Calculated properties

[r2SCAN] CIn2Sc4 (#139), at the lattice parameters of Sc4In2O: mean distance to the nearest neighbour = 2.490 Å, mean distance from the C site to its 6 nearest neighbours = 2.248 Å
[r2SCAN] F4O2OsRb2 (#12), applied [010]–[100] shear of +1.5%: mean distance to the nearest neighbour = 2.113 Å, shortest distance from Rb to its first shell of neighbours = 2.937 Å, longest distance from Rb to its first shell of neighbours = 3.274 Å
[r2SCAN] Ag2CdGeTe2Se2 (C2), +1.5% biaxial strain in the (100) plane, other dimensions held: mean distance to the nearest neighbour = 2.572 Å, shortest distance from Ag to its first shell of neighbours = 2.665 Å, longest distance from Ag to its first shell of neighbours = 2.798 Å
[r2SCAN] In2CuO4 (P4/ncc), on the lattice of Bi2CuO4: mean distance to the nearest neighbour = 2.026 Å, mean distance from the In site to its 4 nearest neighbours = 2.147 Å
[r2SCAN] Mg4PbSe5 (#44), at the lattice parameters of PbCd4Se5: mean distance to the nearest neighbour = 2.667 Å, mean distance from the Mg site to its 4 nearest neighbours = 2.651 Å
[PBEsol] SiSn3Sr (#42), at the lattice parameters of SrAlSn3: mean distance to the nearest neighbour = 2.868 Å, mean distance from the Si site to its 5 nearest neighbours = 2.763 Å
[r2SCAN] Br2CaZn (#166), at the lattice parameters of CaHgBr2: mean distance to the nearest neighbour = 3.148 Å, mean distance from the Zn site to its 8 nearest neighbours = 4.128 Å
[PBEsol] GePtTa (#11), at the lattice parameters of VPtGe: mean distance to the nearest neighbour = 2.487 Å, mean distance from the Ta site to its 12 nearest neighbours = 2.731 Å
[PBEsol] Cr2GaInO6 (#6): mean distance to the nearest neighbour = 1.937 Å, lattice constant b = 3.105 Å, mean distance from the Cr site to its 6 nearest neighbours = 2.002 Å
[r2SCAN] Ag2Rb2S4Th (#12), at the lattice parameters of K2Ag2ThS4: mean distance to the nearest neighbour = 2.748 Å, mean distance from the Rb site to its 11 nearest neighbours = 3.508 Å
[r2SCAN] AuInTi (#216), at the lattice parameters of HfAuIn: mean distance to the nearest neighbour = 2.784 Å, mean distance from the Ti site to its 4 nearest neighbours = 2.784 Å
[HSE06+D3] AuBrCO (#31), at the lattice parameters of CuCOBr: mean distance to the nearest neighbour = 1.686 Å, mean distance from the Au site to its first shell of neighbours = 1.898 Å
[r2SCAN] AsGaInP (#25), -3.6% [001] uniaxial strain, lateral dimensions fixed: mean distance to the nearest neighbour = 2.428 Å, shortest distance from Ga to its first shell of neighbours = 2.381 Å, longest distance from Ga to its first shell of neighbours = 2.436 Å
[r2SCAN] Ge3As4 (I-43d), on the lattice of Zr3As4 (remark: doubtful: two programs disagree under PBEsol): mean distance to the nearest neighbour = 2.411 Å
[r2SCAN] LiCuAl2S4 (I-4), on the lattice of LiCuAl2Se4: mean distance to the nearest neighbour = 2.388 Å, mean distance from the S site to its 4 nearest neighbours = 2.442 Å
[PBEsol] Y2TeH4 (R-3m), on the lattice of La2TeH4: mean distance to the nearest neighbour = 2.452 Å, mean distance from the Y site to its 7 nearest neighbours = 2.431 Å
[r2SCAN] As2CdLi2Mg (#115), at the lattice parameters of Li2MgCdP2: mean distance to the nearest neighbour = 2.602 Å, mean distance from the As site to its 8 nearest neighbours = 2.613 Å
[PBEsol] LuPd (Pm-3m), on the lattice of ScPd: mean distance to the nearest neighbour = 2.829 Å, mean distance from the Lu site to its 8 nearest neighbours = 2.829 Å
[HSE06] HKSn (#40), -3% biaxial strain parallel to (001), zero out-of-plane strain: mean distance to the nearest neighbour = 2.061 Å, shortest distance from Sn to its first shell of neighbours = 1.796 Å, longest distance from Sn to its first shell of neighbours = 1.796 Å
[r2SCAN] ordered Si0.5Ge0.125Sn0.375 (#160), +2% biaxial strain parallel to (0001), zero out-of-plane strain: mean distance to the nearest neighbour = 2.525 Å, shortest distance from Sn to its first shell of neighbours = 2.594 Å, longest distance from Sn to its first shell of neighbours = 2.734 Å
[HSE06] Ga2MgO6Ti (#146), at the lattice parameters of MgAl2TiO6: mean distance to the nearest neighbour = 1.876 Å, mean distance from the Ga site to its 6 nearest neighbours = 1.962 Å
[r2SCAN] Ge2Ru (#58), at the lattice parameters of PtGe2: mean distance to the nearest neighbour = 2.363 Å, mean distance from the Ru site to its 6 nearest neighbours = 2.383 Å
[r2SCAN] Ga2Se4Zn (#121), at the lattice parameters of ZnIn2Se4: mean distance to the nearest neighbour = 2.504 Å, mean distance from the Ga site to its 4 nearest neighbours = 2.502 Å
[r2SCAN] Al6MoTi4W (#12), +1.6% [010] uniaxial strain, lateral dimensions fixed: mean distance to the nearest neighbour = 2.699 Å, shortest distance from W to its first shell of neighbours = 2.688 Å, longest distance from W to its first shell of neighbours = 2.944 Å
[r2SCAN] CaSi2 (#212), at the lattice parameters of BaSi2: mean distance to the nearest neighbour = 2.762 Å, mean distance from the Ca site to its 8 nearest neighbours = 3.381 Å
[HSE06] LiSrP (P63/mmc), on the lattice of LiSrAs: mean distance to the nearest neighbour = 2.823 Å, mean distance from the P site to its 3 nearest neighbours = 2.585 Å
[HSE06] BaCN2 (#166), +1% biaxial strain parallel to (0001), zero out-of-plane strain: mean distance to the nearest neighbour = 1.631 Å, shortest distance from C to its first shell of neighbours = 1.231 Å, longest distance from C to its first shell of neighbours = 1.231 Å
[r2SCAN] Ag2CdGeS2Se2 (#42), at the lattice parameters of Ag2CdSiS2Se2: mean distance to the nearest neighbour = 2.371 Å, mean distance from the Ge site to its 4 nearest neighbours = 2.296 Å
[r2SCAN] Ra2ZnF6 (P-3m1), on the lattice of Ba2ZnF6: mean distance to the nearest neighbour = 2.177 Å, mean distance from the Ra site to its 12 nearest neighbours = 2.839 Å
[HSE06+D3] CaCl2N2 (#12), +2.4% biaxial strain parallel to (001), zero out-of-plane strain: mean distance to the nearest neighbour = 2.106 Å, shortest distance from N to its first shell of neighbours = 1.102 Å, longest distance from N to its first shell of neighbours = 1.102 Å
[PBEsol] A15 V3Ge (Pm-3n), -1.5% uniaxial strain along [001], other dimensions held: mean distance to the nearest neighbour = 2.384 Å, shortest distance from V to its first shell of neighbours = 2.305 Å, longest distance from V to its first shell of neighbours = 2.884 Å
[rVV10] HfSe2SnTe2 (#12), +2% biaxial strain parallel to (100), zero out-of-plane strain: mean distance to the nearest neighbour = 2.858 Å, shortest distance from Sn to its first shell of neighbours = 2.956 Å, longest distance from Sn to its first shell of neighbours = 3.054 Å